Computed values

r2SCAN predicts that trigonal B₂Cs₂O₇Sb₂ [No. 164] has a mean atoms-in-molecules (AIM) basin volume for Cs of 34.7 Å3, a mean atoms-in-molecules (AIM) basin volume for Sb of 20.3 Å3, a mean atoms-in-molecules (AIM) basin volume for B of 1.2 Å3 and a mean atoms-in-molecules (AIM) basin volume for O of 14.7 Å3.
HSE06 predicts that monoclinic yttrium rhodium oxide (YRhO₃) [No. 15] has a calculated electronic band gap of 2.62 eV.
r2SCAN predicts that tetragonal scandium ruthenium gold carbide (Sc₂RuAuC) [No. 123] has an average Bader charge of Sc of 1.69 e, an average Bader charge of Ru of -0.18 e, an average Bader charge of Au of -1.57 e and an average Bader charge of C of -1.64 e.
r2SCAN+rVV10 gives K2VP2S7 [C2/m] a number of electrons in occupied 3p states per K atom of 6.0, a centroid of the occupied K 3p PDOS (E_VBM = 0) of -13.30 eV, a number of electrons in occupied 3d states per V atom of 3.6, a centroid of the occupied V 3d PDOS (E_VBM = 0) of -1.68 eV, a number of electrons in occupied 3p states per P atom of 2.9 and a number of electrons in occupied 3p states per S atom of 4.7.
r2SCAN gives tetragonal intermetallic Nb₈Ru [No. 139] a plasma energy ħω_p of 6.12 eV, a vF,rms of 5.17 ×10⁵ m/s, a resistivity–mean free path product (ρλ) of 7.51 ×10⁻¹⁶ Ω m², a lowest plasma frequency ωp of 5.51 eV, an ωp,max of 7.19 eV and a ρλ product along the best axis of 5.38 ×10⁻¹⁶ Ω m².
r2SCAN predicts that Y6NiS4 [Cmcm] has a ρλ along the worst axis of 47.0 ×10⁻¹⁶ Ω m² and a current spin polarization of 2 %.
r2SCAN gives orthorhombic Ge₄SSe₃ [No. 31] a mean atoms-in-molecules (AIM) basin volume for Ge of 19.1 Å3, a mean atoms-in-molecules (AIM) basin volume for Se of 27.6 Å3 and a mean atoms-in-molecules (AIM) basin volume for S of 25.6 Å3.
r2SCAN+rVV10 gives monoclinic C₃H₅BrCuN₃S [No. 14] an energy above hull (E_hull) of 227 meV atom⁻¹, an E_coh of 4.25 eV atom⁻¹ and a calculated density of 2.51 g/cm3.
r2SCAN gives Ba3Ag4In4 [C2/m] a plasma energy ħω_p of 3.37 eV, a vF,rms of 4.76 ×10⁵ m/s, a resistivity–mean free path product (ρλ) of 22.2 ×10⁻¹⁶ Ω m², a lowest plasma frequency ωp of 2.43 eV, an ωp,max of 4.00 eV and a ρλ product along the best axis of 15.4 ×10⁻¹⁶ Ω m².
r2SCAN+rVV10 predicts that orthorhombic intermetallic Sr₃PdBi₂ [No. 62] has a number of electrons in occupied 4d states per Pd atom of 9.6, a centroid of the occupied Pd 4d PDOS (E_VBM = 0) of -2.60 eV, a number of electrons in occupied 6s states per Bi atom of 1.8, a centroid of the occupied Bi 6s PDOS (E_VBM = 0) of -10.56 eV, a number of electrons in occupied 6p states per Bi atom of 4.7 and a centroid of the occupied Bi 6p PDOS (E_VBM = 0) of -1.96 eV.
r2SCAN+rVV10 predicts that monoclinic gold plutonium chloride (Au₂PuCl₆) [No. 15] has a nearest-neighbour Au–Cl distance of 2.31 Å and a nearest-neighbour Pu–Cl distance of 2.50 Å.
r2SCAN gives YMnZn11 [C2/m] a partial DOS of Y 4d states at EF per eV and Y atom of 0.52, a partial DOS of Mn 3d states at EF per eV and Mn atom of 0.50 and a partial DOS of Zn 3d states at EF per eV and Zn atom of 0.006.
r2SCAN gives hexagonal zirconium vanadium germanide (Zr₃V₂Ge₃) [No. 193] a volume per atom of 17.5 Å^3/atom.
r2SCAN gives tetragonal scandium iridium indium silicide (Sc₂Ir₅InSi₂) [No. 127] a real relative permittivity (n² − k²) at 633 nm of 6.1 and an imaginary part of the dielectric function at 633 nm of 13.
r2SCAN predicts that TlCeNbO5 [C2/c] has a calculated direct gap Eg^dir of 2.17 eV and a calculated electronic band gap Eg with SOC included of 2.05 eV.
As measured, Nd2CuO4 (tetragonal, I4/mmm) has a density of 7.3 g/cm³. r2SCAN+U gives orthorhombic neodymium copper oxide [No. 64] (remark: 4f levels left out) an energy above hull (E_hull) of 43 meV atom⁻¹, a calculated density of 7.52 g/cm3 and a net moment of the non-4f electrons of 0.00 μB per formula unit.